First-principles data

With hybrid DFT (HSE06), we obtain for orthorhombic Fe₂TiZr₃As₃ (Amm2, No. 38) a density of states within about 0.4 eV of the Fermi level of 0.351 states/eV per atom, a spin polarisation near the Fermi level of -13.05 %, a largest spin moment on one atom of 2.850 μB and an energy of mixing from Ti4Fe2As3 and Zr4Fe2As3 in the Amm2 structure of -76.80 meV/atom.
Calculations on a neutral chlorine interstitial in rhombohedral ZrSHCl (R3m, No. 160) (periodic cell with 28 atoms) with r2SCAN+D3(BJ) yield a largest shift of a host atom of 0.525 Å.
Calculations on gallium on the gold site in monoclinic Sn₂Pd₃Au₂ (C2/m, No. 12) (1 in every 8 substituted) with DFT (r2SCAN) yield a density of states within about 0.4 eV of the Fermi level of 0.339 states/eV per atom.
Calculations on a neutral vacant oxygen site (site 3 of 4) in orthorhombic TiW₂HfO₈ (Cmm2, No. 35) (relative to the pure elements, supercell of 24 atoms) with DFT (r2SCAN) yield a defect formation energy of 5.9 eV.
With optPBE-vdW, we obtain for the (010) facet of monoclinic TlNa₂As (P2₁/m, No. 11) (film 6.8 angstroms in thickness) an electron affinity of 3.0 eV.
Calculations on zinc on the mercury site in tetragonal HgCd₂MgSe₄ (I-42m, No. 121) (1 in every 5 substituted) with AM05 yield a theoretical widest gap near the Fermi level of 0.766 eV and a theoretical gap between filled and empty levels of 0.766 eV.
With PBEsol+DMFT, we obtain for Fe substituting for Ag in PtAg3 (Pm-3m) (4.17% Fe) a largest lasting moment of a d shell in the paramagnet of 2.901 μB and a largest instantaneous moment of a d shell of 2.987 μB.
Calculations on Hg substituting for In (11-fold site) in ScAuIn5 (P4/mmm) (1 in 20) with SG4 yield a density of states within about 0.4 eV of the Fermi level of 0.452 states/eV per atom.
With hybrid DFT (HSE06), we obtain for the (10-10) facet of hexagonal Al₃AuIr₂Zr₃ (P-62m, No. 189) (film 18.9 angstroms in thickness) a theoretical band gap of 0.0 eV.
Calculations on the (110) facet of tetragonal Bi₂SnCd (I-42d, No. 122) (film 9.5 angstroms in thickness) with DFT (r2SCAN) yield a mean distance to the nearest neighbour of 2.889 Å, a distance between the film's outermost nuclei of 8.128 Å and a shortest distance between two atoms of 2.837 Å.
With hybrid DFT (HSE06), we obtain for nickel on the copper site (site 2 of 2) in hexagonal Cu₂Y₂Te (P-6m2, No. 187) (1 in every 12 substituted) a density of states within about 0.4 eV of the Fermi level of 0.506 states/eV per atom.
Calculations on trigonal In₄Au₃CuAgPd₃ (P3m1, No. 156) with AM05 (remark: doubtful: it includes the strain energy of another functional's geometry) yield an energy of formation of -0.2 eV per atom.
Calculations on hafnium on the vanadium site in L12 Co₃V (1 in every 8 substituted) with DFT (PBEsol) yield a density of states within about 0.4 eV of the Fermi level of 1.072 states/eV per atom.
With hybrid DFT (HSE06), we obtain for a neutral vacant copper site in orthorhombic Cu₂RbBr₃ (Cmcm, No. 63) (relative to the pure elements, supercell of 24 atoms) (remark: doubtful: it includes the strain energy of another functional's geometry) a defect formation energy of 1.0 eV.
Calculations on the (11-20) facet of rhombohedral BiCuSr (R3m, No. 160) (film 4.6 angstroms in thickness) with r2SCAN+SOC yield an ionization potential of 2.6 eV.
Calculations on a two-dimensional structure of monoclinic B₂S₂O₉ (C2, No. 5) (thickness of 2 layers) with r2SCAN+D4 yield an ionization potential of 10.0 eV.
Calculations on a neutral vacant lanthanum site in rhombohedral LaHCl₂ (R3m, No. 160) (relative to the pure elements, supercell of 28 atoms) with HSE06+D3(BJ) (remark: doubtful: it includes the strain energy of another functional's geometry) yield a defect formation energy of 9.0 eV.
With DFT (PBEsol), we obtain for rhenium on the molybdenum site in orthorhombic Co₄Rh₂MoW (Amm2, No. 38) (1 in every 4 substituted) a density of states within about 0.4 eV of the Fermi level of 0.851 states/eV per atom, a spin polarisation near the Fermi level of -1.36 %, a net spin moment of the cell of 6.281 μB and a largest spin moment on one atom of 0.544 μB.
Calculations on a neutral O vacancy (next to 2 Ti and 1 V) in Ti4VO8 (C2/m) (26-atom cell) with r2SCAN+rVV10 yield a density of states within about 0.4 eV of the Fermi level of 0.355 states/eV per atom, a spin polarisation near the Fermi level of 8.41 %, a net spin moment of the cell of 4.49 μB and a largest spin moment on one atom of 1.778 μB.
Calculations on the (100) facet of tetragonal Zr₄N₃ (I4/mmm, No. 139) (film 9.1 angstroms in thickness) with DFT (r2SCAN) yield a surface energy of 1.6 J/m².
Calculations on monoclinic Zr₂Er₂O₇ (C2/m, No. 12) with DFT (r2SCAN) yield a net moment of 0.5 μB per atom.
Calculations on the (10-10) facet of trigonal cobalt antimonate (P-31m, No. 162) (film 9.0 angstroms in thickness) with DFT (r2SCAN) (remark: not the ground state) yield an ionization potential of 6.8 eV.
With vdW-DF2, we obtain for the (010) surface of Sc3TaNb2C6 (C2/m) (4.8 Å film) a work function of 4.3 eV.
With BEEF-vdW, we obtain for tetragonal Ta₅HfC₆ (P4/mmm, No. 123) a density of states within about 0.4 eV of the Fermi level of 0.299 states/eV per atom.
Calculations on the (001) facet of orthorhombic FeLaSi₂ (Cmcm, No. 63) (film 8.0 angstroms in thickness) with DFT (r2SCAN) yield a density of states within about 0.2 eV of the Fermi level of 0.569 states/eV per atom, a spin polarisation near the Fermi level of -15.75 % and a largest spin moment on one atom of 2.172 μB.
With hybrid DFT (HSE06), we obtain for tetragonal Pd₃NbMg₂ (P4/mmm, No. 123) (remark: doubtful: it includes the strain energy of another functional's geometry) an energy of formation of -0.7 eV per atom.
Calculations on trigonal VNb₄TaC₃ (P3m1, No. 156) with r2SCAN+SOC yield a density of states within about 0.4 eV of the Fermi level of 0.409 states/eV per atom.
With DFT (PBEsol), we obtain for hexagonal Pd₃V (P6₃/mmc, No. 194) (remark: without LO-TO splitting) a top optical phonon of 246 cm⁻¹.
With r2SCAN+D4, we obtain for monoclinic Ga₃AlInSb₅ (Cm, No. 8) (remark: doubtful: it includes the strain energy of another functional's geometry) an energy of mixing from InAl4Sb5 and InGa4Sb5 in the Imm2 structure of 2.662 meV/atom.
Calculations on hexagonal IrB₃ (P-6m2, No. 187) with DFT (r2SCAN) yield an energy of formation of 0.0 eV per atom.
With PBEsol+DMFT, we obtain for tetragonal TaCrSr₂O₆ (I4/m, No. 87) (remark: not the ground state) a largest lasting moment of a d shell in the paramagnet of 2.886 μB and a largest instantaneous moment of a d shell of 3.038 μB.
Calculations on Cd substituting for Ag (site 2 of 2) in MgAg6Bi (P-6m2) (1 in 18) with r2SCAN+SOC (remark: doubtful: it includes the strain energy of another functional's geometry) yield a substitution energy of -0.1 eV.